Simulation summary

Si2H6* → 2 SiH3* on Br-precovered Mo(110) (3.6 Br/nm²), 1.12 nm² cell; RPBE//rev-vdW-DF2 (remark: it may split as it lands; only an estimate, as no saddle converged; further bonds break past the saddle); forward barrier Ea,fwd, referenced to the adsorbed reactant: 0.10 eV
loss of one H atom from adsorbed H2O to the Ru(10-15) surface, leaving OH* and H*; rev-vdW-DF2 (remark: this method missed its lab check); forward barrier Ea,fwd, referenced to the adsorbed reactant: 0.50 eV; transition-state energy relative to the gas-phase reactant: -0.34 eV
loss of one H atom from adsorbed CH3C(CH2)(CH3)NH2 to the Rh(111) surface, leaving CH3C(CH)(CH3)NH2* and H*; RPBE//rev-vdW-DF2; forward barrier Ea,fwd, referenced to the adsorbed reactant: 0.47 eV
the reaction COOH* → CO* + OH* on Ir(111); r2SCAN+rVV10//rev-vdW-DF2 (remark: the same calculation in rev-vdW-DF2 missed its lab check); forward barrier Ea,fwd, referenced to the adsorbed reactant: 0.50 eV